According to r²SCAN, Li4SiGeS6 (space group Cm) has an onset of strong absorption (10 per μm) of 4.145 eV, a reflectance at 589 nm of 15.85 %, a refractive index at 589 nm of 2.322, an extinction coefficient at 589 nm of 0.036, a refractive index at 193 nm of 2.393 and an extinction coefficient at 193 nm of 1.368.

According to r2SCAN+D3(BJ), a (110)-oriented surface of CaNbRh2 (space group #123) (6.7 Å thick film) has a surface energy of 1.7 J/m2.